Ru3MnHf4 [P4/mmm] | r²SCAN | TC 69 K
lithium carbodiimide (Li2CN2) [I4/mmm], evaluated at temperature T = 300 K | r²SCAN | lattice thermal conductivity 23 W/m-K | kL (no isotope scattering) 23 W/m-K | lattice thermal conductivity at a grain size of 100 nm 15 W/m-K | lattice thermal diffusivity αL 10 mm²/s | heat-capacity-weighted anharmonic phonon linewidth as a percentage of frequency 1.5